DFT results

When the Hf_La–V_La center in hexagonal lanthanum(III) oxide (P-3m1) (charge 0, on the O site with 4 La at 2.37 to 2.45 Å, atom: O with 3 La at 2.28 to 2.32 Å, 2.5 Å from the defect) is calculated with HSE06 ΔSCF on r2SCAN geometries (remark: such values missed their lab check), the core-level O 1s binding-energy shift (relative to the same site in the perfect crystal) is -0.47 eV and the core-level O 1s binding-energy shift (relative to the mean over O's sites in the perfect crystal) is -0.34 eV.
We ran LAK ΔSCF on r2SCAN geometries on an O atom (neighbours Ga at 1.84 Å (which has 4 O), Ga at 1.88 Å (4 O), In at 2.26 Å (6 O); 3.8 Å from the defect) at an O vacancy holding one H (charge +1; as H on metal; the missing O was bonded to 3 Ga; nearest metals Ga at 1.5 Å, Ga at 1.9 Å, Ga at 3.4 Å, Ga at 3.6 Å and Ga at 3.6 Å) in amorphous In-Ga oxide (In:Ga = 1:5) (remark: not checked against measurements; a learned potential made the glass; includes a lasting rearrangement of the glass; without the cell's charged background, about 0.2 eV higher per unit of positive charge) and found that its core-level O 1s binding-energy shift (relative to its element's mean in the defect-free film) is 0.29 eV.
We ran HSE06 ΔSCF on r2SCAN geometries on the Ca_Zr–F_O center in m-zirconium oxide (charge -1, on the O site with 3 Zr at 2.05 to 2.16 Å, atom: O with 2 Zr at 1.96 to 2.07 Å and 1 Ca at 2.20 Å, 2.2 Å from the defect) (remark: such values missed their lab check) and found that its core-level O 1s binding-energy shift (relative to the same site in the perfect crystal) is -0.64 eV and its core-level O 1s binding-energy shift (relative to the mean over O's sites in the perfect crystal) is -0.89 eV.
We ran PBEsol ΔSCF on HSE06 geometries on an O atom (bonded to 1 Al at 1.77 Å, 1 Ga at 1.88 Å and 1 Zn at 1.99 Å; bonded to the added Al; 1.5 Å into the amorphous InGa3Zn2O8 from the interface) at Al on Ga's site (charge 0; 2.1 Å into the amorphous InGa3Zn2O8 from the interface) in a stack of amorphous Al2O3 on an amorphous InGa3Zn2O8 substrate (remark: atoms' shifts narrowly missed their lab check; one small model of the interface) and found that its core-level O 1s binding-energy shift (relative to the same atom without the defect) is 0.01 eV, its initial-state part of the O 1s shift (relative to the same atom without the defect) is -0.20 eV and its final-state (screening) part of the O 1s shift (relative to the same atom without the defect) is 0.21 eV.
We ran PBEsol ΔSCF on HSE06 geometries on an O atom (bonded to 2 Si at 1.62 to 1.69 Å with an angle of 140°; 3.4 Å from the defect's centre; 1.0 Å into the amorphous SiO2 from the Si/SiO2 interface at the channel's upper face) at a Si dangling bond (backed by three Si) (charge -1; 0.2 Å into the Si from the Si/SiO2 interface at the channel's upper face) in a stack of Hf0.5Zr0.5O2/SiO2/Si(001) (remark: atoms' shifts narrowly missed their lab check; one small model of the interface) and found that its core-level O 1s binding-energy shift (relative to the mean line inside the amorphous SiO2 on the channel's upper face without the defect) is -1.12 eV, its initial-state part of the O 1s shift (relative to the mean line inside the amorphous SiO2 on the channel's upper face without the defect) is -0.36 eV and its final-state (screening) part of the O 1s shift (relative to the mean line inside the amorphous SiO2 on the channel's upper face without the defect) is -0.76 eV.
We ran r2SCAN ΔSCF on an O atom (bonded to 3 Hf at 2.03 to 2.27 Å and 1 La at 2.28 Å; bonded to the added La; 3.4 Å into the amorphous HfO2 from the electrode's outer plane) at La on Hf's site (2.7 Å into the amorphous HfO2 from the electrode's outer plane) in a stack of amorphous HfO2 between Ti3AlC(001) electrodes (remark: atoms' shifts narrowly missed their lab check; one small model of the interface; the stack's own moments are left out) and found that its core-level O 1s binding-energy shift (relative to the same atom without the defect) is -0.24 eV.
When an O atom (neighbours Ga at 1.80 Å (which has 4 O), Zn at 1.89 Å (4 O), Zn at 1.95 Å (3 O); 2.41 Å from the defect) at an O vacancy holding one H (charge +1; as H on metal; the missing O was bonded to 1 In, 1 Ga and 1 Zn; nearest metals Ga at 2.1 Å, Zn at 2.1 Å, In at 2.7 Å, Ga at 2.7 Å and Zn at 3.1 Å) in amorphous In-Ga-Zn-O (In:Ga:Zn = 1:4:1) is calculated with r2SCAN ΔSCF (remark: not checked against measurements; a learned potential made the glass; without the cell's charged background, about 0.2 eV higher per unit of positive charge), the core-level O 1s binding-energy shift (relative to its element's mean in the defect-free film) is -0.44 eV.
When an O atom (bonded to 1 Al at 1.91 Å, 1 Zn at 2.05 Å and 2 In at 2.17 to 2.28 Å; 2.5 Å from the defect's centre; 0.5 Å into the amorphous InGaZn4O7 from the interface) at interstitial O (charge -2; 0.6 Å into the amorphous Al2O3 from the interface) in a stack of amorphous Al2O3 on an amorphous InGaZn4O7 substrate is calculated with PBEsol ΔSCF on HSE06 geometries (remark: atoms' shifts narrowly missed their lab check; one small model of the interface; includes a wider rearrangement of the stack), the core-level O 1s binding-energy shift (relative to the same atom without the defect) is -0.50 eV, the initial-state part of the O 1s shift (relative to the same atom without the defect) is -0.39 eV and the final-state (screening) part of the O 1s shift (relative to the same atom without the defect) is -0.11 eV.
We ran LAK ΔSCF on r2SCAN geometries on an O atom (neighbours Zn at 1.92 Å (which has 4 O), In at 2.08 Å (4 O), In at 2.15 Å (5 O), Zn at 2.19 Å (5 O); 3.19 Å from the defect) at interstitial H (charge -1; as H on metal; nearest metals In at 1.8 Å, Zn at 1.9 Å, Zn at 2.1 Å, In at 2.9 Å and In at 2.9 Å) in amorphous ternary oxide containing indium and zinc in a mole ratio of 1 to 2 (remark: not checked against measurements; a learned potential made the glass; usually not the lowest form at this charge; without the cell's charged background, about 0.2 eV higher per unit of positive charge) and found that its core-level O 1s binding-energy shift (relative to its element's mean in the defect-free film) is -0.04 eV.
When an O atom (of a hydroxyl; neighbours Ga at 1.84 Å (which has 4 O), Zn at 2.08 Å (4 O); H at 0.981 Å; 0.98 Å from the defect) at interstitial H (charge +1; as a hydroxyl; nearest metals Ga at 2.4 Å, Zn at 2.5 Å, Ga at 3.0 Å, Ga at 3.1 Å and Ga at 3.2 Å) in amorphous ternary oxide containing gallium and zinc in a mole ratio of 5 to 1 is calculated with HSE06 ΔSCF on r2SCAN geometries (remark: a learned potential made the glass; without the cell's charged background, about 0.2 eV higher per unit of positive charge), the core-level O 1s binding-energy shift (relative to its element's mean in the defect-free film) is 1.69 eV.
We ran r2SCAN ΔSCF on HSE06+D3(BJ) geometries on an O atom (bonded to 1 H at 0.96 Å and 1 Al at 1.76 Å with an angle of 111°; 2.9 Å from the defect's centre; 0.9 Å into the amorphous Al2O3 from the interface) at an O dangling bond (backed by one Al) (charge -1; 1.7 Å into the amorphous Al2O3 from the interface) in a stack of monolayer WSe2 capped with amorphous Al2O3 (remark: atoms' shifts narrowly missed their lab check; one small model of the interface; includes a wider rearrangement of the stack; a bond of the stack has broken; the defect has rebonded away from its first site) and found that its core-level O 1s binding-energy shift (relative to the mean line inside the amorphous Al2O3 without the defect) is -1.45 eV.
We ran r2SCAN ΔSCF on HSE06 geometries on an O atom (bonded to 4 In at 2.16 to 2.27 Å; 2.8 Å from the defect's centre; 4.8 Å into the amorphous In2O3 from the interface) at an O vacancy with added 2 F (charge 0; 5.5 Å into the amorphous In2O3 from the interface) in a stack of amorphous HfO2 on amorphous In2O3 (remark: atoms' shifts narrowly missed their lab check; one small model of the interface; includes a wider rearrangement of the stack) and found that its core-level O 1s binding-energy shift (relative to the same atom without the defect) is 0.22 eV.
We ran PBEsol ΔSCF on r2SCAN+rVV10 geometries on an O atom (bonded to H and C, and to In of the surface; donating an H bond to O) of intact adsorbed EtOH on clean bixbyite In2O3(111) surface (surface coverage 0.56 nm⁻²) (remark: not checked against measurements) and found that its core-level O 1s binding-energy shift (relative to O bonded to H and C in gaseous EtOH) is -0.78 eV.
When an O atom (bonded to 2 Si at 1.61 Å with an angle of 140°; 3.6 Å from the defect's centre; 3.0 Å into the amorphous SiO2 from the interface) at a Si dangling bond (backed by three Si, a centre of the Pb family) with added SH (charge 0; 0.3 Å into the amorphous SiO2 from the interface) in a stack of model 3 of the SiO2/Si(001) interface is calculated with PBEsol ΔSCF on HSE06 geometries (remark: atoms' shifts narrowly missed their lab check; one small model of the interface), the core-level O 1s binding-energy shift (relative to the mean line inside the amorphous SiO2 without the defect) is -0.34 eV, the initial-state part of the O 1s shift (relative to the mean line inside the amorphous SiO2 without the defect) is -0.19 eV and the final-state (screening) part of the O 1s shift (relative to the mean line inside the amorphous SiO2 without the defect) is -0.15 eV.
When an O atom (in C2H3O2; bonded to C, and to Si of the surface; one of 2 alike) of reacted acetic acid (split into C2H3O2 (on Si) and H (on N)) on clean β-Si3N4(10-10) surface (surface coverage 0.76 nm⁻²) is calculated with r2SCAN ΔSCF on r2SCAN+rVV10 geometries (remark: not checked against measurements; other products may be lower; less sure, as electrons probably drifted into a level that the hole pulls down), the core-level O 1s binding-energy shift (relative to O bonded to C in gaseous AcOH) is 2.17 eV and the final-state (screening) part of the O 1s shift (relative to O bonded to C in gaseous AcOH) is -1.66 eV.
When an O atom (neighbours In at 2.10 Å (which has 4 O), In at 2.11 Å (5 O), In at 2.17 Å (5 O); 1.89 Å from the defect) at an O vacancy (charge +2; the missing O was bonded to 2 In and 1 Zn; nearest metals In at 2.4 Å, Zn at 2.6 Å, In at 2.8 Å, In at 3.0 Å and In at 3.1 Å) in amorphous ternary oxide containing indium and zinc in a mole ratio of 2 to 1 is calculated with LAK ΔSCF on r2SCAN geometries (remark: not checked against measurements; a learned potential made the glass; without the cell's charged background, about 0.2 eV higher per unit of positive charge), the core-level O 1s binding-energy shift (relative to its element's mean in the defect-free film) is 0.48 eV.
We ran r2SCAN ΔSCF on the C_O–La_Hf center in HfZrO4 (hafnium zirconate) (Pc) (polar orthorhombic phase, Hf and Zr in alternate (001) planes, charge +1, on the O site with 2 Hf at 2.12 to 2.24 Å and 2 Zr at 2.15 to 2.26 Å, atom: O with 1 C at 1.50 Å, 2 Zr at 2.18 to 2.32 Å and 2 Hf at 2.30 to 2.76 Å, 1.5 Å from the defect) (remark: such values missed their lab check) and found that its core-level O 1s binding-energy shift (relative to the same site in the perfect crystal) is 1.67 eV, its core-level O 1s binding-energy shift (relative to the mean over O's sites in the perfect crystal) is 1.89 eV, its initial-state part of the O 1s shift (relative to the same site in the perfect crystal) is 1.76 eV and its final-state (screening) part of the O 1s shift (relative to the same site in the perfect crystal) is -0.09 eV.
When an O atom (of a hydroxyl; neighbours Ga at 1.91 Å (which has 4 O), In at 2.34 Å (6 O); H at 0.972 Å; 0.97 Å from the defect) at an O vacancy holding two H (charge +2; as one H on metal and a hydroxyl; the missing O was bonded to 2 In and 1 Ga; nearest metals In at 2.0 Å, In at 2.1 Å, Ga at 2.8 Å, Ga at 3.0 Å and Ga at 3.4 Å) in amorphous In-Ga-Zn-O (In:Ga:Zn = 3:2:1) is calculated with LAK ΔSCF on r2SCAN geometries (remark: a learned potential made the glass; without the cell's charged background, about 0.2 eV higher per unit of positive charge), the core-level O 1s binding-energy shift (relative to its element's mean in the defect-free film) is 2.15 eV.
We ran PBEsol ΔSCF on HSE06 geometries on an O atom (bonded to 2 Al at 1.74 to 1.79 Å with an angle of 116°; 3.2 Å from the defect's centre; 3.1 Å into the amorphous Al2O3 from the interface at the Si face (0001) of 4H-SiC) at an O vacancy (charge 0; 2.9 Å into the amorphous Al2O3 from the interface at the Si face (0001) of 4H-SiC) in a stack of Al2O3/4H-SiC(0001) (remark: atoms' shifts narrowly missed their lab check; one small model of the interface) and found that its core-level O 1s binding-energy shift (relative to the same atom without the defect) is -0.04 eV, its initial-state part of the O 1s shift (relative to the same atom without the defect) is 0.10 eV and its final-state (screening) part of the O 1s shift (relative to the same atom without the defect) is -0.14 eV.
When an O atom (of a hydroxyl; neighbours Zn at 2.00 Å (which has 4 O), In at 2.24 Å (5 O), In at 2.52 Å (5 O); H at 0.992 Å; 0.99 Å from the defect) at an O vacancy holding two H (charge +2; as one H on metal and a hydroxyl; the missing O was bonded to 3 In and 1 Zn; nearest metals In at 2.1 Å, In at 2.2 Å, Zn at 2.7 Å, In at 2.7 Å and Zn at 2.9 Å) in amorphous In-Ga-Zn-O (In:Ga:Zn = 3:1:1) is calculated with r2SCAN ΔSCF (remark: a learned potential made the glass; without the cell's charged background, about 0.2 eV higher per unit of positive charge), the core-level O 1s binding-energy shift (relative to its element's mean in the defect-free film) is 1.29 eV.
When an O atom (neighbours Zn at 1.86 Å (which has 4 O), In at 2.08 Å (6 O), In at 2.14 Å (4 O); 2.7 Å from the defect) at an O vacancy (charge 0; the missing O was bonded to 2 In, 1 Ga and 1 Zn; nearest metals In at 1.4 Å, Ga at 1.7 Å, In at 2.5 Å, Zn at 2.6 Å and In at 3.5 Å) in amorphous In-Ga-Zn-O (In:Ga:Zn = 10:1:1) is calculated with LAK ΔSCF on r2SCAN geometries (remark: not checked against measurements; a learned potential made the glass), the core-level O 1s binding-energy shift (relative to its element's mean in the defect-free film) is -0.49 eV.
We ran r2SCAN ΔSCF on r2SCAN+rVV10 geometries on an O atom (bonded to H and C; donating an H bond to O) of intact adsorbed EtCOOH on hydroxylated anatase TiO2(001), with 4.7 terminal OH per nm² (coverage 0.78 per nm²) (remark: not checked against measurements; the real surface's full reconstruction is left out) and found that its core-level O 1s binding-energy shift (relative to O bonded to H and C in gaseous EtCOOH) is -1.52 eV, its initial-state part of the O 1s shift (relative to O bonded to H and C in gaseous EtCOOH) is 0.36 eV and its final-state (screening) part of the O 1s shift (relative to O bonded to H and C in gaseous EtCOOH) is -1.88 eV.
We ran PBEsol ΔSCF on HSE06 geometries on an O atom (bonded to 1 Ga at 1.91 Å, 2 Zn at 2.02 to 2.16 Å and 1 Sn at 2.15 Å; bonded to the added Sn; 1.7 Å into the amorphous InGaZnO4 from the interface) at Sn on Ga's site (charge +1; 3.3 Å into the amorphous InGaZnO4 from the interface) in a stack of amorphous HfO2 on an amorphous InGaZnO4 substrate (remark: atoms' shifts narrowly missed their lab check; one small model of the interface; includes a wider rearrangement of the stack) and found that its core-level O 1s binding-energy shift (relative to the same atom without the defect) is 0.85 eV, its initial-state part of the O 1s shift (relative to the same atom without the defect) is 0.97 eV and its final-state (screening) part of the O 1s shift (relative to the same atom without the defect) is -0.12 eV.
We ran r2SCAN ΔSCF on HSE06 geometries on an O atom (bonded to 3 Zr at 2.01 to 2.19 Å; 2.5 Å from the defect's centre; 0.7 Å into the amorphous ZrO2 from the interface) at an O vacancy (charge 0; 1.9 Å into the amorphous ZrO2 from the interface) in a stack of amorphous ZrO2 on an amorphous Al2O3 substrate (remark: atoms' shifts narrowly missed their lab check; one small model of the interface) and found that its core-level O 1s binding-energy shift (relative to the same atom without the defect) is 0.02 eV.